Calculated properties

formula & space group & functional & result \\
\hline
trigonal TiCsO6Cl & P312 & DFT-LDA & polycrystalline shear modulus in the Voigt-Reuss-Hill approximation 27.46 GPa; VRH Young's modulus 73.20 GPa; stiffness matrix element C11 169.0 GPa; stiffness matrix element C12 103.2 GPa; stiffness matrix element C13 25.68 GPa \\
tetragonal MoLu2O6 & I-42m & GGA-PBEsol & polycrystalline shear modulus in the Voigt-Reuss-Hill approximation 45.99 GPa; VRH Young's modulus 124.5 GPa; stiffness matrix element C11 177.3 GPa; stiffness matrix element C12 125.4 GPa; stiffness matrix element C13 110.4 GPa \\
Mg2Cd4SeS3Te2 & P1 & PET-OMAD-S (machine-learned potential) & polycrystalline shear modulus in the Voigt-Reuss-Hill approximation 14.69 GPa; VRH Young's modulus 40.09 GPa; largest normal-mode wavenumber at the simulation cell's Brillouin-zone center 335.4 cm⁻¹; ΔE_mix vs. Imm2 MgCd2S2Te and Imm2 MgCd2Se2Te 1.142 meV atom⁻¹; Voigt-Reuss-Hill Poisson ratio ν_VRH 0.365; polycrystalline longitudinal elastic wave velocity vl 3.847 km s⁻¹ \\
triclinic ordered AgIn0.5Ga0.5Te0.5Se1.5 & P1 & GGA-PBEsol & polycrystalline shear modulus in the Voigt-Reuss-Hill approximation 16.10 GPa; VRH Young's modulus 43.90 GPa; largest normal-mode wavenumber at the simulation cell's Brillouin-zone center 229.3 cm⁻¹; ΔE_mix vs. C2 Ag2In2TeSe3 and C2 Ag2Ga2TeSe3 0.996 meV atom⁻¹; Voigt-Reuss-Hill Poisson ratio ν_VRH 0.363; polycrystalline longitudinal elastic wave velocity vl 3.577 km s⁻¹ \\
Nb5Al & Cmmm & SevenNet-l3i5 (machine-learned potential) & polycrystalline shear modulus in the Voigt-Reuss-Hill approximation 20.61 GPa; VRH Young's modulus 59.37 GPa; Voigt-Reuss-Hill Poisson ratio ν_VRH 0.440; polycrystalline longitudinal elastic wave velocity vl 5.058 km s⁻¹; transverse sound velocity vt of the polycrystalline aggregate 1.650 km s⁻¹; θD from the mean sound velocity 213.5 K \\
BSi2As & I-42d & GGA-PBEsol & polycrystalline shear modulus in the Voigt-Reuss-Hill approximation 84.24 GPa; VRH Young's modulus 201.9 GPa; stiffness matrix element C11 198.1 GPa; stiffness matrix element C12 68.07 GPa; stiffness matrix element C13 69.58 GPa; stiffness matrix element C33 192.6 GPa \\
orthorhombic La2SSe2 & Immm & GGA-PBEsol & polycrystalline shear modulus in the Voigt-Reuss-Hill approximation 13.51 GPa; VRH Young's modulus 36.84 GPa; Voigt-Reuss-Hill Poisson ratio ν_VRH 0.364; polycrystalline longitudinal elastic wave velocity vl 3.640 km s⁻¹; transverse sound velocity vt of the polycrystalline aggregate 1.684 km s⁻¹ \\
GaB3As3Bi & P3m1 & PET-OMAD-S (machine-learned potential) & polycrystalline shear modulus in the Voigt-Reuss-Hill approximation 58.37 GPa; VRH Young's modulus 146.9 GPa; stiffness matrix element C11 176.4 GPa; stiffness matrix element C12 72.83 GPa; stiffness matrix element C13 42.19 GPa; stiffness matrix element C33 247.2 GPa \\